First-principles data

We ran DD-r2SCAN on the (Al_Ga–V_Ga) defect complex in InGaZnO4 (P2/m) (cation-ordered cell, M = 1 μB at charge -2, M = 0 μB at charge -3, metastable structure in charge state -3) and found that its configuration coordinate displacement ΔQ for the -2/-3 transition is 4.76 amu^½ Å and its maximum atomic displacement between charge states -2 and -3 is 0.35 Å.

We ran HISS on vanadium on the Al site in sapphire (Al2O3) (total magnetic moment 2 μB for q = 0 and 3 μB for q = -1) and found that its configuration coordinate displacement ΔQ for the 0/-1 transition is 0.99 amu^½ Å and its maximum atomic displacement between charge states 0 and -1 is 0.09 Å.

We ran DD-r2SCAN on the point defect Re_Zn in wurtzite ZnO (P63mc) (total magnetic moment 1 μB for q = +4 and 2 μB for q = +3) (remark: an unsure charge correction) and found that its configuration coordinate displacement ΔQ for the +4/+3 transition is 3.07 amu^½ Å and its maximum atomic displacement between charge states +4 and +3 is 0.19 Å.

When the (Cl_C–H_i) defect complex in 4H-SiC (C(k) site, total magnetization 0 μ_B (q = +2) and 1 μ_B (q = +1)) is calculated with r2SCAN (remark: depends on the cell's size), the configuration coordinate displacement ΔQ for the +2/+1 transition is 1.54 amu^½ Å and the maximum atomic displacement between charge states +2 and +1 is 0.26 Å.

When the point defect Hg_Ti in rutile TiO2 (P42/mnm) (total magnetic moment 1 μB for q = +1 and 0 μB for q = 0) is calculated with r2SCAN (remark: one charge is never the lowest (negative U); depends on the cell's size), the configuration coordinate displacement ΔQ for the +1/0 transition is 1.96 amu^½ Å and the maximum atomic displacement between charge states +1 and 0 is 0.14 Å.

We ran DD-r2SCAN on the (C_As–V_As) defect complex in cubic GaAs (N↑ − N↓ equivalent to 0 μB at q = 0 and 1 μB at q = -1, higher-lying local minimum at q = 0) (remark: one charge is never the lowest (negative U)) and found that its configuration coordinate displacement ΔQ for the 0/-1 transition is 5.24 amu^½ Å and its maximum atomic displacement between charge states 0 and -1 is 0.58 Å.

When Ag on Hf's site in HfZrO4 (Pc) (net spin 0 μB at charge -1 and 1 μB at charge -2) is calculated with r2SCAN, the configuration coordinate displacement ΔQ for the -1/-2 transition is 1.79 amu^½ Å and the maximum atomic displacement between charge states -1 and -2 is 0.14 Å.

When the point defect Cd_Si in diamond cubic Si (total magnetic moment 2 μB for q = 0 and 1 μB for q = -1) is calculated with r2SCAN (remark: the spin is unsure), the configuration coordinate displacement ΔQ for the 0/-1 transition is 1.29 amu^½ Å and the maximum atomic displacement between charge states 0 and -1 is 0.07 Å.